Within PBEsol+D3(BJ), the orthorhombic LiHTe(110) surface (Pmc2$_{1}$, no. 26) (thickness t = 11.2 Å) is found to have an ionization potential of 4.97 eV.
the OII-HfO$_{2}$(010) surface (thickness t = 4.9 Å) was studied in HISS+SOC, where its ionization potential equals 9.26 eV.
Within MS1, the tetragonal Zn$_{2}$HgTe$_{3}$(100) surface (I$\bar{4}$m2, no. 119) (thickness t = 4.4 Å) is found to have an ionization potential of 5.16 eV.
Within HSE06, the monoclinic Hg$_{5}$BeTe$_{6}$(010) surface (Cm, no. 8) (thickness t = 13.5 Å) is found to have an ionization potential of 5.34 eV.
A sheet of Pt3TeS4Se (R3) (1 layer) was studied in rVV10 (remark: doubtful), where its ionization potential equals 5.59 eV.
Within PBEsol+D3, a sheet of InSbO3 (R-3) (1 layer) is found to have an ionization potential of 5.39 eV.
A 2D sheet of Mo$_{3}$W$_{2}$Se$_{10}$ was studied in r2SCAN, where its ionization potential equals 5.47 eV.
Within HSE06, the monoclinic HgBa$_{2}$O$_{2}$Br$_{2}$(010) surface (C2/m, no. 12) (thickness t = 4.2 Å) is found to have an ionization potential of 6.91 eV.
The (001) surface of CuBiO3 (P21/c) (4.2 Å film) was studied in HSE06, where its ionization potential equals 6.47 eV.
A 2D sheet of Mo$_{2}$SSe$_{2}$Te was studied in N12-SX (remark: doubtful), where its ionization potential equals 5.58 eV.
The (100) surface of AgGaO2 (Pna21) (5.5 Å film) was studied in LDA, where its ionization potential equals 6.04 eV.
the tetragonal YGeS(101) surface (P4/nmm, no. 129) (thickness t = 6.9 Å) was studied in HSE06, where its ionization potential equals 5.33 eV.
the orthorhombic Ga$_{3}$As$_{2}$Sb(110) surface (Cmc2$_{1}$, no. 36) (thickness t = 4.0 Å) was studied in PBEsol, where its ionization potential equals 5.41 eV.
the orthorhombic VRbO$_{3}$(010) surface (Pbcm, no. 57) (thickness t = 17.0 Å) was studied in BLYP, where its ionization potential equals 5.76 eV.
Within r2SCAN+D3(BJ), a sheet of PdSnSe4 (P2/m) (3 layers) is found to have an ionization potential of 5.58 eV.
A 2D sheet of monoclinic Sn$_{2}$MnO$_{2}$Cl$_{2}$ (C2/m, no. 12) (2L) was studied in SCAN+rVV10 (remark: not the ground state), where its ionization potential equals 5.30 eV.